r2SCAN+rVV10 predicts that bcc Na (110) grown on tetragonal Nb5Ge3 (110), coincidence cell 3 has a work of separation W_sep of 1.38 J m⁻², a smallest cross-interface atomic separation of 2.87 Å and a work function of Na minus that of Nb5Ge3 of -1.64 eV. r2SCAN+rVV10 gives cubic AuZn (110) grown on monoclinic Al2O3 (100) (remark: this method failed a lab check: work of separation) a work of separation W_sep of 0.456 J m⁻². r2SCAN+rVV10 predicts that Pnma Sn2S3(001) on P42/nmc ZrO2(001) has a work of separation W_sep of 0.470 J m⁻², a smallest cross-interface atomic separation of 2.31 Å and a potential step due to the interface dipole of -0.167 eV. r2SCAN+rVV10 predicts that tetragonal Dy2O2Te (101) grown on rhombohedral RbLuO2 (0001) has a work of separation W_sep of 0.249 J m⁻², a smallest cross-interface atomic separation of 3.12 Å and a potential step due to the interface dipole of 0.439 eV. r2SCAN+rVV10 predicts that the WO3 (−101)–Pd (111) interface (remark: this method failed a lab check: a work of adhesion's change between two substrates) has a work of separation W_sep of 0.550 J m⁻², an interfacial work of adhesion (bounded above by 2γ of the metal) of 0.555 J m⁻² and an equilibrium wetting angle θ_eq of 135 °. r2SCAN+rVV10 gives cubic Ge (110) grown on cubic SrTiO3 (100), coincidence cell 3 a work of separation W_sep of 0.753 J m⁻², a smallest cross-interface atomic separation of 1.94 Å and a potential step due to the interface dipole of 0.433 eV. r2SCAN+rVV10 predicts that I4/mmm TiAl3(001) on F-43m CdS(100) (remark: this method failed a lab check: work of separation) has a work of separation W_sep of 2.25 J m⁻². r2SCAN+rVV10 predicts that monoclinic MgWO4 (110) grown on SiO2 (001) (P41212), coincidence cell 2 has a work of separation W_sep of 1.93 J m⁻², a smallest cross-interface atomic separation of 1.62 Å and a potential step due to the interface dipole of -0.169 eV. r2SCAN+rVV10 gives tetragonal BiOBr (001) grown on PbFCl-type NdSF (001), coincidence cell 2 a work of separation W_sep of 0.217 J m⁻², a smallest cross-interface atomic separation of 3.43 Å and a potential step due to the interface dipole of -0.0372 eV. r2SCAN+rVV10 gives Ag(001) on Ta2C(01−11) (anti-CdI2 structure) a work of separation W_sep of 2.56 J m⁻², an interfacial work of adhesion (bounded above by 2γ of the metal) of 2.56 J m⁻², an equilibrium wetting angle θ_eq of 12.1 ° and a separation between the metal and substrate slabs of 2.16 Å. r2SCAN+rVV10 gives tetragonal Ba4Sb2O (001) grown on monoclinic BiVO4 (010) a work of separation W_sep of 0.987 J m⁻², a smallest cross-interface atomic separation of 2.63 Å and a potential step due to the interface dipole of -1.52 eV. r2SCAN+rVV10 predicts that Pnma SrY2O4(001) on Pm-3m BaSnO3(110) has a work of separation W_sep of 1.75 J m⁻², a smallest cross-interface atomic separation of 2.04 Å and a potential step due to the interface dipole of -0.480 eV. r2SCAN+rVV10 predicts that Fm-3m PbS(100) on F-43m CdS(100) has a work of separation W_sep of 0.645 J m⁻², a smallest cross-interface atomic separation of 2.64 Å and a potential step due to the interface dipole of -0.385 eV. r2SCAN+rVV10 gives fcc Al (100) grown on orthorhombic Ru4Si3 (001) a work of separation W_sep of 3.26 J m⁻², a smallest cross-interface atomic separation of 2.40 Å and a work function of Al minus that of Ru4Si3 of -0.321 eV. r2SCAN+rVV10 gives orthorhombic YGe (010) grown on fcc Al (110) a work of separation W_sep of 2.02 J m⁻², a smallest cross-interface atomic separation of 2.58 Å and a work function of YGe minus that of Al of -1.63 eV. r2SCAN+rVV10 gives Cm ScAl3N4(010) [wurtzite (11-20)] on I-42d CuAlS2(101) a work of separation W_sep of 1.28 J m⁻², a smallest cross-interface atomic separation of 1.83 Å and a potential step due to the interface dipole of -1.14 eV. r2SCAN+rVV10 predicts that cubic GaSb (110) grown on tetragonal MgH2 (110), coincidence cell 2 has a work of separation W_sep of 0.445 J m⁻², a smallest cross-interface atomic separation of 1.61 Å and a potential step due to the interface dipole of 0.679 eV. r2SCAN+rVV10 gives rhombohedral BaTiO3 (11-20) grown on rhombohedral AlF3 (10-14) a work of separation W_sep of 1.37 J m⁻², a smallest cross-interface atomic separation of 1.82 Å and a potential step due to the interface dipole of -3.10 eV. r2SCAN+rVV10 predicts that tetragonal ZrO2 (101) grown on orthorhombic AgCu2PS4 (010) has a work of separation W_sep of 0.622 J m⁻², a smallest cross-interface atomic separation of 2.03 Å and a potential step due to the interface dipole of -0.257 eV. r2SCAN+rVV10 gives orthorhombic Ca3AsN (110) grown on hexagonal ZnO (0001)A a work of separation W_sep of 2.16 J m⁻², a smallest cross-interface atomic separation of 1.99 Å and a potential step due to the interface dipole of -1.63 eV. r2SCAN+rVV10 gives I4/mmm NbPd3(112) on P6/mmm ZrB2(0001) a work of separation W_sep of 5.04 J m⁻², a smallest cross-interface atomic separation of 2.25 Å and a work function of NbPd3 minus that of ZrB2 of -1.22 eV. r2SCAN+rVV10 gives trigonal Se (10-10) grown on cubic InP (111)B a work of separation W_sep of 0.775 J m⁻², a smallest cross-interface atomic separation of 2.26 Å and a potential step due to the interface dipole of -0.0380 eV. r2SCAN+rVV10 gives bcc Li (110) grown on monoclinic AlGa3N4 (010) [wurtzite (11-20)] (remark: this method failed a lab check: work of separation) a work of separation W_sep of 1.82 J m⁻². r2SCAN+rVV10 gives monoclinic Y2GeO5 (10-1) grown on hexagonal SrIn2P2 (0001) a work of separation W_sep of 0.894 J m⁻², a smallest cross-interface atomic separation of 2.19 Å and a potential step due to the interface dipole of -0.188 eV.